First-principles data

crystal  symmetry  system  theory  remark  result
triclinic K2NaPb2Cl8  P-1  -  PET-MAD-S 1.6 (machine-learned potential)  -  E_form -1.63 eV/atom
tetragonal AgIn5Sb  I4mm  (100) facet, d_slab = 8.2 Å  PBEsol  doubtful: the cells may differ in a second way, such as a distortion that only some of them made, so their differences needn't come from the stated change  average nearest-neighbour interatomic distance 2.991 angstrom; film thickness (nucleus to nucleus) 8.872 angstrom; shortest nearest-neighbor distance 2.849 angstrom
monoclinic Mg2VBr6  C2/m  -  LDA  doubtful: differences from other cells or methods may come from unequal k-meshes, smearings or other settings  conduction-band effective mass 1.57 m0
triclinic LiNb3O8  P1  neutral missing Nb atom (V_Nb) (site 3 of 3), 36-atom supercell  r2SCAN  -  total spin moment per cell 3 μB; largest atomic spin magnetic moment 0.769 μB
orthorhombic CaLa2Zn  Immm  (010) facet, d_slab = 10.8 Å  vdW-DF-cx  -  work function φ 1.82 eV
MnSbS2Cl  Pnma  (010) surface, 7.5 Å film  r2SCAN  not the ground state  surface energy σ 0.35 J/m²
Ga3BN3P  P3m1  neutral P vacancy, 32-atom cell  r2SCAN  -  total spin moment per cell 1 μB; largest atomic spin magnetic moment 0.153 μB
Zn3Ga5  R-3m  -  HSE06  -  bulk modulus B0 61 GPa
triclinic LaPd8In2  P-1  (010) facet, d_slab = 18.5 Å  AM05  -  density of states within about 0.2 eV of the Fermi energy 0.418 states/eV per atom
triclinic MnFe4  P-1  -  r2SCAN  -  density of states within about 0.4 eV of the Fermi energy 0.699 states/eV per atom; spin polarization near the Fermi level 23.77 %; largest atomic spin magnetic moment 2.470 μB
AlGeTe3  -  Bi replacing Ge (Bi_Ge) in a sheet, sublattice concentration 1/4  LDA  -  work function φ 5.31 eV
tetragonal AgCu2PSe4  I-42m  -  r2SCAN  -  E_form -0.20 eV/atom
tetragonal RhCu8  I4/mmm  (110) facet, d_slab = 16.1 Å  r2SCAN  -  work function φ 4.56 eV
orthorhombic MoInO4  Cmmm  -  PET-OMat-S (machine-learned potential)  without LO-TO splitting  highest optical phonon frequency at Γ 736 cm-1
Y2BiTe  R-3m  S substituting for Te, 1 in 7  HSE06  -  substitution energy E_sub -0.83 eV
Ti2N  P-3m1  O substituting for N, 1 in 9  PBEsol  -  substitution energy E_sub -1.57 eV